HSE06 predicts that Sn on Si's site next to a vacancy of Si in diamond cubic Si [Fd-3m] (charge -1, spin 1/2, about C2h symmetry, nucleus: Si with 4 Si at 2.36 to 2.38 Å, 6.69 Å from the atom with the most spin, mean of 2 alike) (remark: sensitive to the k-mesh; the isotropic part lacks core polarization) has a ²⁹Si isotropic hyperfine coupling constant of 4.76 MHz and an anisotropic HF interaction constant b for ²⁹Si (defined by A∥ = a + 2b) of 0.58 MHz.